First-principles data

We ran r2SCAN+rVV10 on Tl2SeBr2Cl4 [I4/m] and found that its B/G is 2.42, its longitudinal sound velocity is 2.57 km s⁻¹, its transverse wave speed cT is 1.33 km s⁻¹, its vm is 1.49 km s⁻¹, its Debye characteristic temperature is 147 K and its minimum phonon thermal conductivity is 0.32 W m-1 K-1.
We ran r²SCAN on rhombohedral La₄PtAg₂In [#166] (remark: metallic, and in good metals electrons carry most of the heat) and found that its B/G is 4.70, its longitudinal sound velocity is 3.13 km s⁻¹, its transverse wave speed cT is 1.27 km s⁻¹, its vm is 1.44 km s⁻¹, its Debye characteristic temperature is 142 K and its minimum phonon thermal conductivity is 0.35 W m-1 K-1.
We ran r2SCAN+U on triclinic BiCoF₆ [#2] and found that its B/G is 1.08, its longitudinal sound velocity is 2.81 km s⁻¹, its transverse wave speed cT is 1.81 km s⁻¹, its vm is 1.98 km s⁻¹, its Debye characteristic temperature is 241 K and its minimum phonon thermal conductivity is 0.60 W m-1 K-1.
When tetragonal Ti₄TaGe₃ [#140] is calculated with r²SCAN (remark: metallic, and in good metals electrons carry most of the heat), the B/G is 2.02, the longitudinal sound velocity is 5.75 km s⁻¹, the transverse wave speed cT is 3.14 km s⁻¹, the vm is 3.50 km s⁻¹, the Debye characteristic temperature is 412 K and the minimum phonon thermal conductivity is 1.0 W m-1 K-1.
We ran r²SCAN on NiPtP [P21/m] (remark: metallic, and in good metals electrons carry most of the heat) and found that its B/G is 3.23, its longitudinal sound velocity is 4.59 km s⁻¹, its transverse wave speed cT is 2.15 km s⁻¹, its vm is 2.42 km s⁻¹, its Debye characteristic temperature is 305 K and its minimum phonon thermal conductivity is 0.89 W m-1 K-1.
When monoclinic Cu₂HgSnTe₂S₂ [#5] is calculated with r2SCAN+rVV10, the B/G is 2.82, the longitudinal sound velocity is 3.78 km s⁻¹, the transverse wave speed cT is 1.85 km s⁻¹, the vm is 2.08 km s⁻¹, the Debye characteristic temperature is 211 K and the minimum phonon thermal conductivity is 0.49 W m-1 K-1.
We ran r²SCAN on tetragonal YMnPd₆ [#123] (remark: metallic, and in good metals electrons carry most of the heat) and found that its B/G is 3.00, its longitudinal sound velocity is 4.57 km s⁻¹, its transverse wave speed cT is 2.20 km s⁻¹, its vm is 2.47 km s⁻¹, its Debye characteristic temperature is 292 K and its minimum phonon thermal conductivity is 0.78 W m-1 K-1.
We ran r²SCAN on monoclinic MgP₂O₆ (magnesium metaphosphate) [#15] and found that its B/G is 1.47, its longitudinal sound velocity is 6.69 km s⁻¹, its transverse wave speed cT is 4.00 km s⁻¹, its vm is 4.42 km s⁻¹, its Debye characteristic temperature is 579 K and its minimum phonon thermal conductivity is 1.6 W m-1 K-1.